DFT results

1. zirconium(III) nitride [Fm-3m, no. 225], Co solute, element-rich limits at μ_i = μ_i(pure element) or where a vacancy formation energy reaches zero, other compounds neglected: RPBE on r2SCAN geometries (remark: the same calculation in r2SCAN missed its lab check) equilibrium activation energy of diffusion by Zr vacancies, from its most stable site (Zr-rich) 5.84 eV, equilibrium activation energy of diffusion by N vacancies, from its most stable site (Zr-rich) 2.67 eV, equilibrium activation energy of diffusion by Zr vacancies, from its most stable site (N-rich) 2.41 eV, equilibrium activation energy of diffusion by N vacancies, from its most stable site (N-rich) 7.12 eV